Au3 Sb2 in Ibam, orthorhombic, Ga_Sb defect, 1 in 12 / GGA-PBEsol / DOS near EF (about ±0.4 eV) 0.393 states/eV per atom
Rh3 W1 in P63/mmc, hexagonal, Co_Rh defect, 1 in 18 / r²SCAN / DOS near EF (about ±0.4 eV) 0.634 states/eV per atom / spin polarisation in the vicinity of the Fermi level 1.01 %
TiAg2Al9 in P4/mmm, neutral Ag vacancy, 48-atom cell / HSE / DOS near EF (about ±0.4 eV) 0.332 states/eV per atom
ordered LaGa0.5Al3.5 in P-4m2, tetragonal / AM05 / DOS near EF (about ±0.4 eV) 0.470 states/eV per atom
Al6 Ti7 in R-3m, rhombohedral, V_Al[0] defect, 52-atom cell / GGA-PBEsol / DOS near EF (about ±0.4 eV) 0.882 states/eV per atom
C1 Mo1 Nb1 Ru1 in P-6m2, hexagonal, Zr_Nb defect, 1 in 8 / r²SCAN / DOS near EF (about ±0.4 eV) 0.594 states/eV per atom
C2 Ta1 Zr1 in R-3m, rhombohedral, Hf_Zr defect, 1 in 8 / GGA-PBEsol / DOS near EF (about ±0.4 eV) 0.266 states/eV per atom
Mn1 Ru1 Si1 Ti1 in F-43m, cubic, Ru_Ti[0] defect, 32-atom cell / r²SCAN+rVV10 / DOS near EF (about ±0.4 eV) 0.446 states/eV per atom / spin polarisation in the vicinity of the Fermi level -79.24 % / total spin moment ms of the cell 7.961 Bohr magnetons / maximum local spin moment 1.799 Bohr magnetons